Simulation summary

cubic AgAlYZn in #216 by DFT-r2SCAN => ΔEf -0.35 eV/atom
orthorhombic IrNi₂Pd in #47 by DFT-r2SCAN => ΔEf 0.05 eV/atom